Task: estimate the DFT-r2SCAN result for ZrCuSiAs-type LaMnAsO (P4/nmm).
Answer: maximum spin moment within an atomic sphere 3.91 μ_B
Experiment gives it an ordered moment of 3.34 μB (ZrCuSiAs type, for Mn, neutron scattering).

Q: What does r2SCAN+U give for KTl₂Ni₂F₇ (No. 139)?
A: The maximum spin moment within an atomic sphere is 1.73 μ_B.

Q: What does r2SCAN+U+rVV10 give for FeSi₂O₆ (No. 15)?
A: The maximum spin moment within an atomic sphere is 3.32 μ_B and the energy of the lowest competing magnetic order relative to the lowest altermagnetic order is -88 meV per magnetic atom.

Task: estimate the DFT-r2SCAN result for Ta₄FeGa (No. 124).
Answer: maximum spin moment within an atomic sphere 1.68 μ_B